First-principles data

## zinc-blende SiGe, interstitial W, an ordered alloy, charge +1, spin 1/2, about C3v symmetry, nucleus: Si with 4 Ge at 2.39 to 2.41 Å, 4.6 Å from the atom with the most spin, mean of 6 alike
hybrid DFT (HSE06) results
remark: sensitive to the k-mesh
atomic spin population (Voronoi partitioning): 0.001 electrons
p contribution to the site's PAW-sphere spin magnetisation: -0.002 electrons
d-projected spin magnetization within the atom's PAW sphere: 0.001 electrons

## AlN(10-10) surface with each top-layer Al capped by one NH2 and each top-layer N by one H, band of the antisymmetric N-H stretch of hydrogen-bonded NH2 bonded to Al (one mode per cell) at the reacting site before the step N-H* + N-Hf(NH2)3* → (N)2Hf(NH2)2* + NH3 (earlier: HfCl4 binds at N-H and loses Cl as HCl, then NH3 replaces the grafted group's Cl with NH2, releasing HCl (three times)), in-plane cell area of 0.9 nm²
rev-vdW-DF2 results
average bond length for the stretching mode: 1.025 Å

## SiI4* on Co/Si-terminated CoSi2(110)
r2SCAN+rVV10//rev-vdW-DF2 results
remark: the same calculation in rev-vdW-DF2 missed its lab check on binding energies
harmonic Gibbs free energy of adsorption at 10 Pa and 200 °C: -0.01 eV
harmonic Gibbs free energy of adsorption at 10 Pa and 300 °C: 0.24 eV
harmonic Gibbs free energy of adsorption at 10 Pa and 400 °C: 0.50 eV

## amorphous In-Ga-Zn oxide (In:Ga:Zn = 3:1:1), In atom (bonded to 6 O at 2.05 to 2.45 Å), defect-free, quenched sample 5
DFT (r2SCAN) results
remark: such values missed their lab check, which had only other elements; a learned potential made the glass
¹¹⁵In NQCC (C_Q): -397 MHz
EFG asymmetry parameter η: 0.14

## cubic Y2O3 (space group Ia-3), vacancy of O next to interstitial H, charge -1, C1 symmetry, local vibrational mode: the 3rd highest of 3
RPBE at r2SCAN's lattice results
ω_harm: 993 1/cm

## As2Se3 (space group C2/m), Rh on As's site, on the 4i site with 6 Se neighbours at a mean 2.68 Å
r2SCAN+rVV10 results
nearest-neighbor Rh-Se distance (charge state 0): 2.48 Å
Rh displacement from the ideal lattice site, charge state 0: 0.19 Å

## aluminum antimonide (space group F-43m), PKA on the Sb sublattice, PKA coordinated by 4 Al, 144-atom supercell, 0 K, recoil direction [0.32 -0.48 1], 26° from the direction to a bonded neighbor, impact parameter 1.2 Å with the Al atom 2.4 Å ahead, single trajectory, PKA energy 14.3 eV
r2SCAN molecular dynamics results
displacement of the primary knock-on atom from its lattice site at 863.39 fs: 0.69 Å
displacement of the primary knock-on atom from its lattice site at 1291.92 fs: 0.23 Å

## monoclinic ZrO2 (space group P21/c), vacancy on O's site, fourfold O site, neutral, 1e20 defects/cm³, averaged over directions
r2SCAN + T-matrix and Boltzmann transport results
remark: this method missed its lab check; the host's anharmonic force constants fit less well than usual; a lower structure may have been missed; this charge state may not be the stable one
κ_lat(200 K): 16.1 W/(m K)
κ_lat(400 K): 7.72 W/(m K)
κ_lat(600 K): 5.34 W/(m K)

## a-GaZnO (Ga:Zn = 5:1), O atom (bonded to 3 Ga; 1.69 Å from the defect) at an O vacancy (charge +2; the missing O was bonded to 2 Ga and 1 Zn; nearest metals Ga at 1.6 Å, Ga at 2.4 Å, Zn at 2.8 Å, Ga at 3.4 Å and Ga at 3.6 Å)
LAK on r2SCAN geometries results
remark: such values missed their lab check; a learned potential made the glass
electric quadrupole coupling constant C_Q of the O-17 nucleus: 6.26 MHz

## pre-reaction complex of the gas-phase protolysis BCl3 + CH3SH → BCl2SCH3 + HCl, singlet spin state
ωB97X-D3(BJ) results
r_H–Cl (bond formed during the reaction): 3.04 Å
Mayer bond order of the new H–Cl bond made by the reaction: 0.00

## Sc-doped antipolar orthorhombic Pbca ZrO2 with 12.5% Sc on the cation sites and 3.12% charge-compensating O vacancies on the O sites, coherent with the (111) plane of the polar phase at -2% biaxial strain, in its own most stable orientation, one SQS supercell (Zr28Sc4O62)
r2SCAN+rVV10 results
remark: not checked against measurements
smallest of the three pseudocubic lattice parameters: 4.998 Å
pseudocubic lattice parameter bpc, with apc ≤ bpc ≤ cpc: 5.073 Å
longest pseudocubic axis: 5.196 Å

## NH-terminated TiN(111) (1 ML of NH on the sites of the next N layer), surface Ti atom (bonded to 3 N, and to 3 O of the adsorbate; 1.0 Å above the adsorbate-free surface's top heavy atom) beside intact adsorbed O3, surface coverage 1.08 nm⁻²
PBEsol ΔSCF on r2SCAN+rVV10 geometries results
remark: its lab check passed, but had no case like this; an idealized termination; at best metastable, as a reacted form is lower; a bond of the surface opens
binding energy offset of the titanium 2p3/2 photoemission peak from the substrate's own peak: 0.85 eV